Simulation summary

α-cristobalite SiO2(101) slab bearing 4.9 single silanols (≡Si-OH) per square nanometer of surface, band of the O-H stretch of hydrogen-bonded OH bonded to Si (the higher in wavenumber of 2 such; one mode per cell) at the reacting site after the step Ru(chd)(CO)3 → Ru(chd)(CO)2* + CO (chd = 1,3-cyclohexadiene), simulation cell of 1.6 nm² by r2SCAN+rVV10 (remark: not checked against measurements; the product may have lower forms) -> infrared intensity per cell for polarization perpendicular to the surface 64 km/mol
a-InGaO (In:Ga = 1:2), O atom (bonded to 3 Ga at 1.83 to 1.87 Å), sample 7, generated by quenching, no defect introduced by r²SCAN (remark: such values missed their lab check; a learned potential made the glass) -> ¹⁷O quadrupole coupling constant (C_Q) 5.49 MHz, quadrupolar asymmetry 0.24
tungsten monocarbide (WC) [P-6m2], Cl interstitial, energetically most favorable site, Cl dislodges C and takes its place, 6 W and 9 C around Cl, host C moved off regular sites by r²SCAN (remark: rough, from a coarse k-mesh) -> trace of the relaxation volume tensor 16.3 Å3
zero-bias MIM junction of FE ZrO2(001) (Pca2_1) with Mo(110) on both sides, 8 cation planes thick, bcc Mo strained to fit the film, abrupt single-domain model, polarization counted from cubic fluorite, with 1/2 O removed for each outermost cation at its top interface, polarized away from the top interface by TASK on r2SCAN+rVV10 geometries (remark: not checked against measurements) -> n-type Schottky barrier shift at the top interface with respect to the stoichiometric case -0.09 eV
thermal ALD of Ti5Si3 on Si/Ti-terminated Ti5Si3(0001) from Ti(CH3)2Cp2, then Si2Cl6, then H2, doses: 10 Pa for 2 s then 100 Pa for 10 s then 100 Pa for 10 s, with 5 s purges by a mean-field microkinetic model on r2SCAN+rVV10//rev-vdW-DF2 (worse than guessing on published processes) (remark: this model missed its lab check; the model has no sink for the precursor's carbon, so any that stays limits growth; some by-products' volatility is assumed; saturation is unsure, as dense layers rebuild the surface; no growth of Ti5Si3, with solid TiCl3 favoured; that may be false, as this functional puts deposition too far uphill) -> net Si gain per ALD cycle at a substrate temperature of 100 °C 0.00 atoms/nm², net Ti gain per ALD cycle at a substrate temperature of 100 °C 0.00 atoms/nm²
monoclinic zirconium oxide [P2_1/c], Sc–Ti defect pair (Sc(Zr)–Ti(Zr)), charge 0, spin 1/2, about C1 symmetry, nucleus: Zr with 7 O at 2.04 to 2.26 Å, 2.18 Å from the atom with the most spin by HSE06 (remark: a lower, rearranged state exists; the isotropic part is numerically unsure by about 3 MHz; the isotropic part lacks core polarization) -> smallest-magnitude principal value of the ⁹¹Zr hyperfine tensor 9.57 MHz, ⁹¹Zr principal hyperfine coupling constant of intermediate magnitude 10.1 MHz, zirconium-91 principal hyperfine coupling (largest in magnitude) 11.2 MHz
amorphous-phase InGaZnO4, reaction In-O + H2 → In-H + H-O of one molecule with one In-O bond, one typical bond of length 2.18 Å, attacked In linked to 5 O, leaving O linked to 1 Ga, 1 Zn and 1 In making 114° and 126° with the bond by r2SCAN on r2SCAN+rVV10 geometries (remark: barely checked against measurements; a learned potential made the glass; probably about 0.2 eV too low, to judge by coupled cluster on molecules; the search is unsure in glasses with a metal; reducing the cations instead may be far more favourable) -> transition-state energy relative to the gas-phase molecule and pristine glass 1.76 eV, activation energy relative to the molecule's lowest-energy state next to the bond 0.49 eV
hafnium zirconate (HfZrO4) [Pc], S atom occupying an O lattice site, O site, 2 Hf + 1 Zr neighbours at a mean 2.11 Å, net moment 0 μB at charge +4 and 1 μB at charge +3, metastable form at charge +4 by HSE06 + one-dimensional multiphonon theory (remark: it has rearranged away from the named sites; one charge is never the lowest (negative U); the host also self-traps holes; the repulsion is overstated; such values missed their lab check badly, and real capture can be far faster) -> direct MPE hole capture cross section at 300 K (initial charge +3) 1.2e-19 cm², direct MPE hole capture cross section at 150 K (initial charge +3) 4.9e-21 cm², direct MPE hole capture cross section at 450 K (initial charge +3) 5.1e-19 cm², nonradiative hole capture coefficient at 300 K, direct multiphonon emission, for a centre initially in charge state +3 9e-13 cm³/s, activation energy of the hole capture cross section near 300 K for charge state +3 0.10 eV
a-GaZnO (Ga:Zn = 1:1), Ga atom (bonded to 4 O; 3.97 Å from the defect) at an O vacancy (charge 0; the missing O was bonded to 1 Ga and 2 Zn; nearest metals Ga at 1.4 Å, Zn at 1.5 Å, Zn at 1.8 Å, Ga at 3.3 Å and Ga at 3.4 Å) by r²SCAN (remark: such values missed their lab check; a learned potential made the glass; the sign means little, as η is near 1) -> C_Q(⁷¹Ga) 13.1 MHz, quadrupolar asymmetry 0.94
unterminated diamond(100) (2×1) with symmetric surface dimers, etch step NF3(g) → F (on 1 C) + NF2 (near the surface, with no covalent bond to it) (NF3 breaking its N-F bond), in-plane cell area of 1.01 nm² by transition-state theory on HSE06-D3(BJ)//r2SCAN+rVV10 (remark: not checked against measurements; r2SCAN+rVV10's magnetism here may be an artefact) -> log10 of the rate of passage through the TS in s⁻¹ per free site from the gas-phase reactant at 1 Torr and 25 °C -7.1, log10 of the rate of passage through the TS in s⁻¹ per free site from the gas-phase reactant at 1 Torr and 250 °C -2.9, log10 of the rate of passage through the TS in s⁻¹ per free site from the gas-phase reactant at 1 Torr and 600 °C -0.5, log10 of the forward rate constant (s⁻¹) at 25 °C, starting from the adsorbed reactant 1.9
wurtzite Zn0.67Mg0.33O(0001) capacitor with short-circuited Ta(110) electrodes, 8 cation planes, ordered alloy with the minority cation along zigzag chains, strained bcc Ta electrodes (film lattice), single ferroelectric domain by r2SCAN+rVV10 (remark: the same calculation in HSE06 missed its lab check; an interface reacted; carriers spilled into the film in r2SCAN+rVV10, so barriers and fields reflect a pinned band edge, not the interface) -> electron Schottky barrier height with polarization pointing away from the interface -0.41 eV, electron barrier height for polarization directed toward the interface -0.30 eV, hole barrier height for polarization directed away from the interface 2.56 eV, Schottky barrier for holes ΦBp (P toward the contact) 2.45 eV
tantalum heminitride (Ta2N) [P-31m], Ca atom occupying a Ta lattice site by r²SCAN -> QTAIM atomic charge q(Ca) 1.18 e, local magnetic moment on Ca 0 μB, trace of the relaxation volume tensor 5.0 Å3, nearest Ca–N separation 2.25 Å